DFT results

rutile O2Ti, Al_Ti-V_O associate, charge +2, spin 1/2, about C1 symmetry, nucleus: Ti with 6 O at 1.87 to 2.18 Å, 2.18 Å from the atom with the most spin by PBEsol on HSE06 geometries → isotropic HFCC of titanium-47 1.97 MHz, ⁴⁷Ti anisotropic hyperfine coupling b (A∥ = a + 2b) -0.14 MHz, quadrupole coupling constant eQV_zz/h for titanium-47 -18.8 MHz, integrated spin magnetization in the atom's Voronoi volume -0.018 electrons